Crystal, Symmetry, System, Method, Remark, Result
NbTi3Ge4, Pmmm, +4.5% shear strain between [100] and [001], PET-OMat-S (machine-learned potential), -, energy relative to the unstrained structure 14.65 meV/atom; shear stress σs 6.392 GPa
hexagonal InGaO3, P63/mmc, -1% biaxial strain in the (0001) plane, PBEsol, -, energy relative to the unstrained structure 2.343 meV/atom; mean in-plane normal stress in the tension-positive convention -3.221 GPa
NaLaHfSnO6, I-4, +0.8% uniaxial strain along [110], r²SCAN, -, energy relative to the unstrained structure 0.575 meV/atom; tension-positive uniaxial stress 1.966 GPa
monoclinic Ge2SiC, "Cm, no. 8", +3% axial strain in the [001] direction, PET-MAD-S 1.6 (machine-learned potential), -, energy relative to the unstrained structure 8.511 meV/atom; tension-positive uniaxial stress 5.544 GPa
W2SSe3, -, "two-dimensional crystal, ε_biax = -0.5% in plane", GFN1-xTB (tight binding), -, "energy relative to the unstrained structure 0.741 meV/atom; average in-plane stress σ2D (+ tensile, − compressive) -0.708 N/m"
tetragonal TiTaW2Mo4, "P4/mmm, no. 123", +2.25% equibiaxial strain in (001), EAM (force field), -, energy relative to the unstrained structure 19.89 meV/atom; mean in-plane normal stress in the tension-positive convention 8.521 GPa
hexagonal SnSiC2, "P63mc, no. 186", -0.5% axial strain in the [0001] direction, LDA, doubtful: it includes the strain energy of another functional's geometry, energy relative to the unstrained structure -1.866 meV/atom
Zn2HfSnO6, R3, "-1.5% uniaxial strain along [0001], other dimensions held", SevenNet-l3i5 (machine-learned potential), -, energy relative to the unstrained structure 1.878 meV/atom; tension-positive uniaxial stress -3.413 GPa
rhombohedral Zn2SnGeO6, "R3, no. 146", -1.5% equibiaxial strain in (10-10), PBE, -, energy relative to the unstrained structure 4.970 meV/atom; mean in-plane normal stress in the tension-positive convention -4.806 GPa
monoclinic LuGa2AlO6, "Cm, no. 8", +1.5% equibiaxial strain in (001), PBE+D3(BJ), -, energy relative to the unstrained structure 4.613 meV/atom; mean in-plane normal stress in the tension-positive convention 4.144 GPa
trigonal GaAlPSb, "P3m1, no. 156", +1% equibiaxial strain in (0001), PBEsol, -, energy relative to the unstrained structure 1.747 meV/atom; mean in-plane normal stress in the tension-positive convention 1.283 GPa
In3GaN3As, P3m1, +4.5% shear strain between [0001] and [11-20], PBEsol, -, energy relative to the unstrained structure 2.209 meV/atom; shear stress σs 1.082 GPa